Simulation summary

GGA-PBEsol predicts that CoMn3 [P4/nmm] (remark: doubtful) has an average DOS within approximately ±0.2 eV of the Fermi level of 1.352 states/eV per atom, a spin polarisation in the vicinity of the Fermi level of -13.88 %, a shear modulus (VRH average) of 147.1 GPa, an E_VRH of 367.0 GPa, a C11 of 501.1 GPa and a C12 of 63.23 GPa.
vdW-DF-cx gives Mn2B [I4/mcm] (at 8 GPa) an average DOS within approximately ±0.2 eV of the Fermi level of 0.785 states/eV per atom.
r²SCAN gives tetragonal YGa2 [I4_1/amd] an average DOS within approximately ±0.2 eV of the Fermi level of 0.426 states/eV per atom, a shear modulus (VRH average) of 56.82 GPa, an E_VRH of 139.0 GPa, a C11 of 138.3 GPa, a C12 of 57.12 GPa and a C13 of 42.49 GPa.
GGA-PBEsol gives orthorhombic Ru3Pt [Imm2] (+1.5% shear strain between [100] and [010]) an average DOS within approximately ±0.2 eV of the Fermi level of 1.060 states/eV per atom, a mean carrier speed at the Fermi energy of 3.925 10⁵ m/s, a strain-induced change in total energy of 1.162 meV per atom and a shear component of the stress tensor of 1.822 GPa.
GGA-PBEsol predicts that a 2D sheet of FeCl2 has an average DOS within approximately ±0.2 eV of the Fermi level of 0.710 states/eV per atom, a spin polarisation in the vicinity of the Fermi level of -100 % and a maximum atom-resolved spin moment of 3.415 Bohr magnetons.
MGGAC gives tetragonal In4GeS3 [I4/mmm] an average DOS within approximately ±0.2 eV of the Fermi level of 0.260 states/eV per atom.
MVS gives a 2D sheet of TaMoS2Se2 an average DOS within approximately ±0.2 eV of the Fermi level of 0.454 states/eV per atom.
BEEF-vdW predicts that Sc4AgNi2Hg [R-3m] has an average DOS within approximately ±0.2 eV of the Fermi level of 0.803 states/eV per atom.
r2SCAN-L gives beta-Nb2C [P-31m] (+3.38% shear strain between [11-20] and [1-100]) an average DOS within approximately ±0.2 eV of the Fermi level of 0.436 states/eV per atom.
rVV10 predicts that RuPd3Ni2Si3 [Amm2] has an average DOS within approximately ±0.2 eV of the Fermi level of 0.497 states/eV per atom.
SOGGA predicts that tetragonal Nb5WCo4 [P4/mmm] (-0.75% uniaxial strain along [001]) has an average DOS within approximately ±0.2 eV of the Fermi level of 1.082 states/eV per atom, a strain-induced change in total energy of 0.715 meV per atom and a uniaxial stress (tension positive) of -1.963 GPa.
mBEEF predicts that tetragonal CaSc2Pt3 [P4/mmm] (+1.5% uniaxial strain along [001]) has an average DOS within approximately ±0.2 eV of the Fermi level of 0.526 states/eV per atom.